Calculated properties

cubic aluminum trifluoride by DFT-PBEsol => static dielectric constant ε0 4.7; vs experimental value: AlF3 (R-3c): static permittivity 6
matlockite-type BaFCl (P4/nmm), in the BaFBr lattice by DFT-PBEsol => static dielectric constant ε0 12.1
SnGe₂Si₃N₈ (Cc) by DFT (r2SCAN) => static dielectric constant ε0 9.1
BiSc₂NaO₆ (R3) by DFT-PBEsol => static dielectric constant ε0 15.2